Relaxed structures from a DFT study of these cases:
- a regular As-As bond with added H and OH near the interface of Al2O3 on As-terminated In0.5Ga0.5As(001)
- a regular As-As bond near the interface of Al2O3 on As-terminated In0.5Ga0.5As(001)

They can include metastable forms and reference structures, such as a clean host or a free molecule. Learned potentials proposed many of the starting structures, and made any amorphous part.

A periodic cell (Al58As56Ga24H6In24O82, charge -2), relaxed in r2SCAN:
250
Lattice="11.849 0 0 0 11.7451 0 -0.5169 -0.4714 31.2563" pbc="T T T"
As 0.903 0.712 0.224
As 7.971 2.104 0.167
As 4.171 4.742 0.215
As 8.126 7.759 0.26
As 10.671 4.869 0.42
H 5.273 5.775 0.385
As 0.697 6.532 0.496
As 3.458 9.348 0.64
As 9.624 9.715 0.615
In -0.025 2.77 1.546
In 5.798 8.745 1.546
In 5.763 2.957 1.636
Ga 2.655 11.479 1.592
Ga 8.543 0.041 1.691
Ga 2.651 5.746 1.895
Ga 9.025 5.961 1.871
In 11.716 8.638 1.876
As 4.138 1.326 2.974
As 10.098 1.407 3.084
As 7.409 4.429 3.096
As 4.213 7.212 3.182
As 7.283 10.207 3.173
As 1.45 4.132 3.275
As 1.415 10.155 3.304
As 10.165 7.316 3.508
In 5.687 -0.051 4.614
Ga 2.887 2.744 4.649
Ga 8.718 2.852 4.562
In 5.75 5.736 4.683
Ga 2.839 8.665 4.669
Ga 8.679 8.786 4.748
In 11.605 11.652 4.654
In 11.758 5.667 4.761
As 1.458 1.319 6.093
As 7.351 1.387 6.06
As 4.204 4.22 6.143
As 10.061 4.248 6.132
As 7.327 7.252 6.136
As 4.17 10.174 6.117
As 1.489 7.211 6.153
As 10.064 10.208 6.185
Ga 8.697 -0.063 7.59
In 5.801 2.797 7.64
In 11.722 2.805 7.577
Ga 2.842 5.732 7.585
Ga 8.721 5.778 7.581
In 5.762 8.723 7.627
In 11.699 8.69 7.607
Ga 2.796 11.608 7.591
As 10.109 1.351 9.032
As 1.451 4.305 9.033
As 4.187 7.199 9.047
As 4.171 1.317 9.06
As 7.373 4.327 9.066
As 10.082 7.229 9.064
As 1.453 10.159 9.071
As 7.367 10.204 9.068
In -0.145 -0.099 10.537
Ga 2.825 2.839 10.49
Ga 8.771 2.843 10.477
In -0.157 5.755 10.533
Ga 2.82 8.65 10.519
In 5.754 -0.136 10.584
In 5.768 5.774 10.581
Ga 8.73 8.732 10.55
As 7.403 1.403 11.93
As 1.422 1.452 11.957
As 4.195 4.235 12.004
As 10.119 4.245 11.983
As 1.497 7.154 11.975
As 7.338 7.285 12.021
As 4.199 10.065 11.996
As 10.156 10.161 12.009
Ga 2.807 -0.104 13.278
Ga 8.769 -0.031 13.396
Ga 8.711 5.731 13.368
In 5.868 2.837 13.499
Ga 2.9 5.726 13.522
In -0.055 8.64 13.453
In -0.121 2.88 13.584
In 5.706 8.609 13.678
As 4.223 1.246 14.746
As 10.113 7.132 14.785
As 7.446 10.284 14.827
As 1.344 10.402 14.767
As 10.008 1.494 15.006
As 7.329 4.455 14.984
As 1.458 4.312 15.117
As 3.885 7.306 15.056
Ga 8.89 8.778 16.141
Ga 2.869 2.558 16.308
In 5.752 -0.144 16.385
In 11.468 -0.136 16.421
In 5.479 5.79 16.422
Ga 8.682 3.04 16.48
In -0.174 5.933 16.531
Ga 2.614 10.08 16.874
As 7.217 7.518 17.494
As 1.831 0.653 17.63
As 0.756 8.271 17.561
As 4.804 9.591 17.638
As 4.578 3.579 17.693
H 8.522 0.441 17.774
As 7.375 1.439 17.818
H 8.307 6.452 17.753
As 10.519 9.583 17.835
As 10.09 4.572 18.253
H 0.857 7.921 19.043
Al 3.045 3.899 19.429
H 3.167 8.908 19.535
O 1.421 4.588 19.775
O -0.032 1.927 19.885
Al -0.16 3.712 19.885
Al 8.615 5.75 19.936
O 6.847 5.874 19.871
Al 6.88 7.877 19.933
O 9.564 11.431 19.865
Al 1.538 1.006 20.011
O 6.779 9.669 20.129
O 4.624 0.323 20.241
Al 7.441 1.76 20.293
O 3.486 9.347 20.326
Al 4.99 10.392 20.253
Al 10.323 1.098 20.413
O 2.771 2.369 20.469
O 9.116 2.428 20.484
O 8.712 7.509 20.478
O 3.809 5.073 20.609
Al 8.14 10.711 20.595
Al 4.486 1.868 20.824
O 6.04 2.785 20.771
Al 5.434 5.751 20.903
Al 2.092 5.707 21.09
O 5.404 7.509 21.078
O 1.057 -0.16 21.202
O 7.371 0.342 21.269
O 2.534 7.325 21.506
O 8.79 4.964 21.568
O 0.285 6.284 21.631
O 11.197 3.718 21.653
Al 9.736 8.258 21.765
O 11.474 8.824 21.832
Al 3.969 8.42 21.869
Al 9.329 3.327 22.045
O 9.023 9.873 21.958
O 4.792 10.051 22.103
O 10.444 0.933 22.237
Al 0.631 10.332 22.281
O 6.226 5.119 22.414
Al 1.005 7.764 22.377
O 4.334 2.609 22.529
Al 6.136 3.313 22.521
O 1.93 4.679 22.566
O 7.792 2.599 22.712
Al 0.135 4.926 22.688
Al 2.707 3.186 22.94
Al 7.9 5.823 22.865
Al 9.754 11.144 22.918
O 1.91 9.358 22.959
O 9.124 7.158 23.067
Al 11.382 1.974 23.344
O 1.259 2.318 23.393
Al 4.88 10.982 23.565
O 10.09 3.106 23.74
O 4.021 7.727 23.677
O 11.33 10.764 23.667
O 5.929 0.783 23.807
Al 7.564 1.358 23.95
O 8.555 -0.111 24.074
O 1.15 7.343 24.111
O 3.577 0.509 24.152
O 5.995 3.266 24.344
O 8.284 4.831 24.334
O -0.394 5.174 24.369
O 6.954 6.819 24.441
O 6.17 10.003 24.416
Al 4.658 1.937 24.486
Al 2.562 8.581 24.513
O 3.178 3.258 24.71
Al 5.231 7.183 24.806
Al 8.69 7.465 24.789
O 3.76 9.955 24.851
O -0.174 1.391 25.03
Al 9.901 4.444 24.998
O 8.982 9.121 24.977
Al 7.781 10.306 25.032
Al 6.6 4.807 25.051
Al -0.228 -0.345 25.295
Al 1.454 2.298 25.293
O 4.951 5.498 25.332
Al 0.757 6.155 25.341
Al 2.999 -0.341 25.65
O 7.951 1.696 25.72
O 1.278 10.697 25.841
Al 3.521 4.586 25.868
O 2.373 5.85 25.981
O 9.605 6.572 25.99
Al 5.31 9.859 25.998
O 2.425 1.223 26.329
O 4.944 1.961 26.297
O 0.927 3.568 26.328
O 5.265 8.1 26.338
O 2.209 8.408 26.293
O 10.279 -0.037 26.455
Al 9.59 1.664 26.518
O 9.845 3.478 26.476
Al 6.594 2.396 26.637
O 6.812 4.169 26.692
O 7.053 10.284 26.653
O 4.368 11.082 26.907
O 0.263 6.7 26.964
Al 10.505 7.476 27.258
O 11.111 9.171 27.255
Al 1.097 9.51 27.289
Al 3.506 1.98 27.549
O 3.462 3.805 27.496
Al 2.117 6.968 27.479
Al 10.608 10.763 27.945
Al 1.085 3.59 28.046
Al 5.171 7.599 28.052
O 9.405 1.875 28.32
O 6.921 2.001 28.312
Al 9.673 3.67 28.292
Al 6.739 4.843 28.311
O 3.803 6.496 28.251
O 8.444 8.392 28.29
Al 7.69 9.963 28.263
O 0.456 11.067 28.343
O 6.566 6.577 28.449
O 1.763 8.434 28.643
O 1.85 2.07 28.668
O 11.327 4.052 28.739
O 1.661 5.237 28.748
O 9.051 11.054 28.72
Al 4.754 11.185 28.66
O 8.435 4.87 28.781
O 4.691 9.128 28.82
O 4.471 1.3 28.916
O 10.314 6.707 28.873
Al 3.592 4.861 28.988
Al 8.014 0.781 29.118
Al 8.426 6.816 29.114
O 6.553 11.13 29.051
O 5.427 4.066 29.188
O 2.971 11.018 29.216
Al 1.528 0.398 29.34
Al -0.102 5.693 29.356
Al 5.725 2.326 29.611
Al 3.036 9.257 29.581
H 9.549 9.409 30.442

A periodic cell (Al58As56Ga24H6In24O82), relaxed in HSE06:
250
Lattice="11.849 0 0 0 11.7451 0 -0.5169 -0.4714 31.2563" pbc="T T T"
As 0.87 0.704 0.223
As 4.165 4.743 0.239
As 7.978 2.108 0.255
As 8.097 7.753 0.284
As 10.638 4.846 0.423
H 5.264 5.774 0.443
As 0.653 6.504 0.524
As 3.416 9.319 0.647
As 9.574 9.7 0.66
In 11.79 2.752 1.547
In 5.759 8.738 1.546
Ga 2.618 11.464 1.584
Ga 8.505 0.024 1.735
In 5.711 2.939 1.659
Ga 2.612 5.734 1.907
Ga 8.981 5.941 1.868
In 11.669 8.617 1.877
As 4.081 1.316 2.977
As 10.066 1.401 3.1
As 7.354 4.418 3.096
As 4.167 7.213 3.181
As 7.218 10.195 3.188
As 1.391 4.122 3.278
As 1.36 10.144 3.288
As 10.114 7.301 3.506
In 5.616 -0.063 4.607
Ga 2.822 2.731 4.645
Ga 8.661 2.845 4.551
In 11.556 11.629 4.643
In 5.69 5.724 4.666
In 11.691 5.65 4.745
Ga 2.77 8.658 4.653
Ga 8.616 8.769 4.738
As 7.274 1.384 6.042
As 1.382 1.309 6.092
As 4.137 4.22 6.13
As 9.988 4.25 6.128
As 1.406 7.207 6.133
As 7.247 7.244 6.128
As 4.076 10.188 6.109
As 10.001 10.201 6.171
In 11.635 2.79 7.545
Ga 2.756 5.727 7.547
Ga 8.618 -0.066 7.55
In 5.727 2.795 7.608
Ga 8.635 5.771 7.564
In 5.663 8.725 7.573
In 11.619 8.676 7.574
Ga 2.71 11.617 7.598
As 10.013 1.353 9.008
As 1.355 4.301 8.996
As 4.09 7.211 9.005
As 9.993 7.232 9.045
As 7.253 10.209 9.012
As 4.094 1.348 9.061
As 7.28 4.316 9.06
As 1.343 10.153 9.064
In 5.696 -0.104 10.536
In 11.572 -0.116 10.502
Ga 8.679 2.831 10.461
Ga 2.728 2.873 10.466
In 11.578 5.717 10.475
In 5.657 5.786 10.511
Ga 2.72 8.646 10.472
Ga 8.594 8.733 10.47
As 1.306 1.449 11.884
As 1.324 7.181 11.922
As 4.123 10.086 11.921
As 7.306 1.421 11.954
As 10.021 4.236 11.978
As 4.071 4.326 11.996
As 7.241 7.26 11.967
As 9.931 10.198 11.955
Ga 2.718 -0.083 13.164
Ga 8.593 5.716 13.343
In 11.5 8.616 13.301
In 5.765 2.922 13.433
Ga 8.635 -0.017 13.46
In -0.225 2.829 13.521
Ga 2.648 5.758 13.458
In 5.689 8.697 13.53
As 1.181 10.317 14.492
As 4.124 1.307 14.613
As 9.971 7.096 14.788
As 3.951 7.254 14.934
As 7.329 10.251 14.928
As 7.263 4.433 14.997
As 10.031 1.407 15.058
As 1.337 4.283 15.058
Ga 2.573 9.041 15.98
Ga 2.848 2.629 16.212
Ga 8.811 8.702 16.239
In 5.555 -0.079 16.299
In -0.264 11.451 16.36
Ga 8.633 2.956 16.466
In 5.473 5.762 16.496
In 11.495 5.774 16.469
H 5.889 8.879 17.234
As 0.673 8.026 17.342
As 6.86 7.757 17.529
As 1.918 0.67 17.591
As 4.568 3.567 17.639
As 3.535 10.587 17.6
H 8.387 0.328 17.704
As 7.282 1.372 17.777
As 10.597 9.491 17.818
As 10.032 4.487 18.262
H 1.139 7.838 18.77
Al 3.103 3.912 19.442
H 3.648 9.439 19.525
O 9.617 -0.265 19.797
O 1.49 4.616 19.773
O 6.943 5.82 19.843
O 0.04 1.93 19.86
Al -0.088 3.728 19.89
Al 1.614 0.994 20.019
Al 8.697 5.683 20.017
Al 6.967 7.792 20.005
O 4.352 9.187 20.135
O 6.978 9.567 20.146
Al 7.445 1.682 20.243
O 4.508 0.244 20.346
Al 10.414 1.085 20.434
O 2.828 2.369 20.423
O 9.12 2.333 20.519
O 8.819 7.454 20.469
Al 8.303 10.649 20.532
O 3.905 5.099 20.581
Al 5.483 10.589 20.663
O 6.062 2.695 20.782
Al 4.487 1.824 20.876
Al 5.562 5.669 20.938
O 7.119 0.12 20.975
Al 2.202 5.777 21.077
O 1.098 -0.177 21.193
O 5.671 7.391 21.29
O 2.665 7.439 21.427
O 11.248 3.745 21.636
O 8.842 4.91 21.626
O 0.426 6.312 21.612
Al 9.813 8.242 21.781
Al 4.213 8.385 21.839
O -0.306 8.823 21.853
O 9.14 9.899 21.937
Al 9.369 3.26 22.067
O 10.521 0.866 22.25
O 4.92 10.043 22.271
Al 0.664 10.346 22.324
O 6.318 5.006 22.431
Al 1.124 7.803 22.369
Al 6.193 3.221 22.543
O 2.046 4.731 22.55
O 4.368 2.608 22.551
O 7.837 2.475 22.703
Al 0.237 4.941 22.668
Al 7.954 5.789 22.929
Al 2.783 3.249 23.007
O 1.953 9.389 22.992
Al 9.806 11.093 23.039
O 9.177 7.141 23.062
Al -0.376 1.921 23.357
O 1.317 2.4 23.394
O 10.152 3.028 23.732
O 4.11 7.734 23.685
O 11.392 10.746 23.74
Al 4.9 10.982 23.725
O 5.957 0.779 23.834
O 8.563 -0.069 24.099
Al 7.566 1.405 24.082
O 1.256 7.309 24.079
O 3.616 0.509 24.235
O 6.104 3.197 24.377
O 8.363 4.776 24.376
O -0.338 5.157 24.352
O 7.029 6.785 24.432
Al 2.639 8.573 24.52
O 6.213 10.034 24.528
Al 4.7 1.927 24.561
O 3.257 3.264 24.754
Al 5.304 7.162 24.821
Al 8.754 7.516 24.775
O 9.028 9.192 24.839
O 3.807 9.95 24.926
O -0.024 1.346 25.008
Al 9.992 4.342 24.98
Al 6.673 4.763 25.091
Al 7.823 10.344 25.099
Al 1.528 2.295 25.322
O 5.023 5.467 25.328
Al 0.817 6.161 25.333
Al -0.15 -0.347 25.365
Al 3.049 -0.345 25.739
O 7.96 1.665 25.837
Al 3.585 4.593 25.92
O 1.345 10.699 25.91
O 2.426 5.844 25.991
O 9.629 6.688 26.016
Al 5.371 9.834 26.097
O 0.979 3.563 26.344
O 2.236 8.393 26.289
O 2.483 1.232 26.383
O 4.982 1.972 26.359
O 5.329 8.067 26.362
O 10.351 0.012 26.508
O 9.898 3.443 26.501
Al 9.584 1.656 26.638
Al 6.615 2.393 26.749
O 6.846 4.158 26.742
O 7.133 10.251 26.727
O 0.309 6.71 26.945
O 4.439 11.088 26.962
Al 10.569 7.492 27.279
O 11.145 9.197 27.272
Al 1.136 9.497 27.312
O 3.498 3.815 27.541
Al 2.158 6.964 27.486
Al 3.531 1.994 27.618
Al 10.658 10.779 28.002
Al 1.133 3.603 28.063
Al 5.217 7.591 28.087
Al 9.718 3.691 28.343
O 3.844 6.494 28.266
O 9.422 1.907 28.408
O 6.95 2.021 28.414
Al 6.778 4.85 28.359
O 8.483 8.421 28.392
Al 7.739 9.98 28.353
O 0.505 11.061 28.382
O 6.612 6.581 28.477
O 1.813 8.431 28.644
O 1.888 2.082 28.706
Al 4.798 11.206 28.719
O -0.472 4.063 28.755
O 8.479 4.891 28.8
O 1.694 5.261 28.762
O 4.734 9.126 28.838
O 9.097 11.09 28.765
O 10.366 6.715 28.883
O 4.505 1.315 28.974
Al 3.625 4.877 29.027
Al 8.47 6.825 29.144
O 6.594 11.147 29.114
Al 8.038 0.794 29.214
O 5.46 4.087 29.238
O 3.019 11.026 29.258
Al 1.565 0.403 29.378
Al -0.06 5.7 29.38
Al 3.074 9.258 29.596
Al 5.738 2.352 29.694
H 9.479 9.428 30.488

A periodic cell (Al58As56Ga24H6In24O82), relaxed in HSE06:
250
Lattice="11.849 0 0 0 11.7451 0 -0.5169 -0.4714 31.2563" pbc="T T T"
As 0.928 0.737 0.211
As 7.969 2.098 0.203
As 4.17 4.726 0.189
As 8.111 7.733 0.259
As 10.656 4.837 0.389
H 5.27 5.757 0.392
As 0.668 6.497 0.494
As 3.47 9.345 0.626
As 9.591 9.684 0.63
In 11.808 2.759 1.543
In 5.797 8.725 1.536
In 5.727 2.941 1.643
Ga 2.66 11.474 1.58
Ga 8.527 0.009 1.708
Ga 9.004 5.93 1.847
Ga 2.633 5.717 1.876
In 11.687 8.608 1.863
As 4.119 1.308 2.984
As 10.087 1.386 3.08
As 7.382 4.404 3.087
As 4.192 7.193 3.156
As 7.253 10.181 3.18
As 1.419 4.117 3.271
As 1.392 10.131 3.271
As 10.14 7.283 3.494
Ga 8.687 2.823 4.549
Ga 2.847 2.718 4.646
Ga 2.802 8.634 4.643
In 11.584 11.612 4.633
In 5.655 11.662 4.612
In 11.719 5.639 4.748
In 5.712 5.711 4.66
Ga 8.647 8.751 4.738
As 1.412 1.287 6.094
As 7.315 1.358 6.055
As 4.169 4.199 6.134
As 10.022 4.224 6.128
As 1.445 7.181 6.139
As 7.276 7.223 6.13
As 4.123 10.149 6.108
As 10.039 10.179 6.173
Ga 8.664 -0.092 7.572
In 5.757 2.767 7.615
In 11.666 2.766 7.561
Ga 2.785 5.691 7.568
Ga 8.665 5.744 7.567
In 11.655 8.65 7.582
In 5.705 8.695 7.605
Ga 2.75 11.576 7.588
As 10.056 1.327 9.04
As 1.391 4.257 9.031
As 4.123 7.171 9.031
As 7.315 10.174 9.046
As 4.136 1.293 9.06
As 7.314 4.287 9.067
As 10.033 7.196 9.05
As 1.39 10.119 9.068
In 11.64 -0.144 10.518
Ga 2.76 2.787 10.483
Ga 8.708 2.812 10.488
In 5.688 5.734 10.538
In 11.605 5.687 10.503
Ga 2.747 8.603 10.498
Ga 8.668 8.695 10.511
In 5.748 -0.135 10.56
As 4.173 10.04 11.933
As 1.365 1.377 11.959
As 7.346 1.399 11.989
As 4.112 4.223 11.999
As 10.056 4.204 12.016
As 1.341 7.149 11.963
As 7.286 7.214 11.98
As 10.044 10.155 11.995
Ga 2.794 -0.171 13.24
Ga 8.743 -0.03 13.447
Ga 2.644 5.625 13.42
Ga 8.625 5.688 13.388
In 11.604 8.621 13.436
In 5.781 2.854 13.512
In 5.727 8.641 13.54
In -0.203 2.776 13.566
As 4.108 1.269 14.735
As 1.365 10.245 14.703
As 9.943 7.124 14.848
As 4.012 7.057 14.855
As 7.371 10.272 14.865
As 10.086 1.34 15.115
As 1.345 4.241 15.098
As 7.301 4.39 15.052
Ga 2.672 8.716 16.068
In 5.735 0.021 16.318
Ga 8.769 8.789 16.272
Ga 2.742 2.527 16.371
In -0.093 -0.217 16.522
Ga 8.716 2.946 16.517
In 11.437 5.702 16.469
In 5.503 5.697 16.568
As 0.663 7.946 17.419
As 4.702 9.556 17.368
As 6.589 7.938 17.561
As 2.114 0.538 17.707
As 4.52 3.516 17.707
H 8.441 0.331 17.788
As 10.625 9.513 17.838
As 7.354 1.384 17.872
As 9.905 4.485 18.24
H 4.301 9.7 18.822
H 1.103 7.761 18.86
Al 2.95 3.925 19.402
O 9.593 -0.262 19.749
O 1.35 4.639 19.733
O 6.781 5.907 19.709
H 10.845 6.981 19.738
Al -0.215 3.71 19.849
O -0.02 1.928 19.923
Al 1.548 1.019 20.014
Al 8.569 5.887 20.072
O 9.987 7.124 20.143
Al 6.684 7.894 20.072
O 6.854 9.692 20.165
O 4.595 0.338 20.295
Al 7.469 1.771 20.365
Al 10.4 1.027 20.512
O 9.16 2.331 20.52
O 2.735 2.429 20.502
O 3.752 5.132 20.513
Al 8.339 10.648 20.543
O 6.035 2.796 20.698
Al 4.455 1.949 20.751
Al 5.398 5.745 20.806
Al 5.697 10.905 20.824
Al 2.092 5.811 21.035
O 5.186 7.523 20.993
O 7.196 0.17 21.099
O 1.162 -0.165 21.226
O 7.961 7.386 21.253
O 2.556 7.501 21.396
O 11.14 3.837 21.591
O 8.697 4.939 21.575
O 0.383 6.359 21.609
Al 9.833 8.117 21.681
O -0.295 8.891 21.882
O 9.156 9.801 21.851
Al 9.318 3.354 21.999
Al 3.996 8.358 22.04
O 4.717 10.053 22.071
O 10.53 0.735 22.277
O 6.165 5.174 22.337
Al 0.67 10.38 22.346
Al 6.138 3.388 22.431
Al 1.046 7.827 22.408
O 7.743 2.523 22.549
O 4.348 2.65 22.478
O 1.962 4.742 22.501
Al 0.157 4.975 22.633
Al 7.909 6.132 22.725
Al 2.702 3.228 22.859
O 1.987 9.377 23.005
O 9.52 7.086 23.118
Al 9.746 10.738 23.234
Al 11.379 1.864 23.341
O 1.232 2.408 23.356
Al 4.773 10.977 23.637
O 5.881 0.747 23.722
O 10.045 3.007 23.659
O 4.082 7.733 23.726
O 11.438 10.729 23.814
Al 7.487 1.439 23.937
O 8.474 -0.029 23.971
O 3.537 0.522 24.143
O 1.222 7.3 24.112
O 7.115 7.156 24.17
O 6.095 3.179 24.259
O 8.287 4.932 24.3
O -0.392 5.137 24.33
Al 4.647 1.948 24.424
O 6.124 10.024 24.4
O 9.072 9.412 24.531
O 3.233 3.322 24.639
Al 8.864 7.669 24.641
Al 2.576 8.559 24.575
Al 5.426 7.229 24.747
Al 9.895 4.347 24.85
O 3.755 9.972 24.88
O -0.096 1.427 25.043
Al 6.693 4.662 25.024
Al 7.725 10.419 24.964
Al 1.488 2.39 25.246
O 5.135 5.52 25.228
Al 0.816 6.063 25.335
Al -0.137 -0.282 25.39
Al 3.018 -0.288 25.69
O 7.918 1.675 25.727
Al 3.636 4.649 25.807
O 2.483 5.908 25.945
O 1.35 10.755 25.941
O 9.553 6.955 26.032
Al 5.326 9.853 26.021
O 4.957 1.98 26.237
O 2.454 1.313 26.29
O 0.988 3.698 26.261
O 5.337 8.094 26.306
O 2.221 8.445 26.326
O 9.846 3.484 26.396
O 10.306 0.015 26.466
Al 9.557 1.679 26.525
O 7.125 10.246 26.605
Al 6.585 2.35 26.693
O 6.826 4.114 26.685
O 0.309 6.697 26.925
O 4.424 11.131 26.882
Al 10.605 7.542 27.271
O 11.153 9.243 27.285
Al 1.137 9.56 27.347
O 3.542 3.869 27.437
Al 3.521 2.054 27.52
Al 2.153 6.991 27.475
Al 1.114 3.661 27.993
Al 5.218 7.617 28.035
Al 10.632 10.827 27.983
Al 9.698 3.717 28.237
O 3.841 6.533 28.245
O 9.398 1.937 28.301
Al 6.771 4.848 28.29
Al 7.697 10.025 28.273
O 6.921 2.031 28.361
O 6.599 6.58 28.405
O 8.399 8.474 28.416
O 0.473 11.135 28.37
O 1.875 2.14 28.62
Al 4.766 11.242 28.641
O 11.351 4.103 28.668
O 8.472 4.91 28.722
O 1.697 5.279 28.718
O 1.79 8.457 28.661
O 9.061 11.121 28.72
O 4.721 9.161 28.765
O 4.473 1.354 28.883
O 10.348 6.758 28.857
Al 3.634 4.893 28.964
O 6.556 11.191 29.005
Al 8.439 6.852 29.086
Al 8.025 0.829 29.155
O 5.454 4.104 29.186
O 2.997 11.05 29.186
Al 1.566 0.465 29.341
Al -0.085 5.722 29.347
Al 5.709 2.365 29.649
Al 3.082 9.284 29.573
H 9.491 9.413 30.457
